First-principles data

[PBEsol+D3] K2NiF4-type calcium orthogermanate, +1.5% (100) biaxial strain, out-of-plane dimension fixed: directionally averaged hole effective mass (harmonic mean) = 1.256 m_0
[DFT-PBEsol] NbSc2B6 in P6/mmm, shear strain of +5.4% between the [11-20] and [1-100] directions: calculated band-gap energy = 0.00 eV
[DFT-r2SCAN] MoZrGe4 in F222, cell parameters taken from TiMoGe4: calculated band-gap energy = 0.00 eV
[DFT-HSE06] GaCoLuO4 in Cm, at 3 GPa: V/N = 11.8 Å3/atom